Calculated properties

DFT-HSE06 run on Si3N4 on the polar faces of Al0.25Ga0.75N, Ga atom (bonded to 3 N at 1.96 to 1.98 Å; 1.9 Å from the defect's centre; 5.8 Å into the Al0.25Ga0.75N from the interface at the metal face (0001) of Al0.25Ga0.75N) at an N vacancy (charge +1; 5.8 Å into the Al0.25Ga0.75N from the interface at the N face (000-1) of Al0.25Ga0.75N) in a stack (remark: one small model of the interface) finished: ground-state Ga partial charge from intrinsic atomic orbitals = 0.60 e
DFT-HSE06 run on fully strained Al0.25Ga0.75N on (0001) GaN, Ga atom (bonded to 1 H at 1.84 Å and 4 N at 1.98 to 2.04 Å; bonded to the added H; 4.2 Å into the Al0.25Ga0.75N from the interface at the Ga face (0001) of GaN) at interstitial H (charge -1; 4.8 Å into the Al0.25Ga0.75N from the interface at the Ga face (0001) of GaN) in a stack (remark: one small model of the interface; the alloy is an ordered stand-in) finished: ground-state Ga partial charge from intrinsic atomic orbitals = 0.82 e
DFT-HSE06 run on a-SiO2/a-InGaZnO4 stack (model 2), Ga atom (bonded to 3 O at 1.82 to 1.89 Å and 1 N at 1.91 Å; bonded to the added N; 4.1 Å into the amorphous InGaZnO4 from the interface) at an O vacancy with added N (charge -1; 2.2 Å into the amorphous InGaZnO4 from the interface) in a stack (remark: one small model of the interface; includes a wider rearrangement of the stack) finished: ground-state Ga partial charge from intrinsic atomic orbitals = 1.00 e
DFT-HSE06 run on a-HfO2-coated a-In3GaZn2O8, Ga atom (bonded to 4 O at 1.85 to 1.89 Å and 1 F at 2.17 Å; bonded to the added F; 3.6 Å into the amorphous In3GaZn2O8 from the interface) at an O vacancy with added F (charge +1; 2.8 Å into the amorphous In3GaZn2O8 from the interface) in a stack (remark: one small model of the interface) finished: ground-state Ga partial charge from intrinsic atomic orbitals = 1.08 e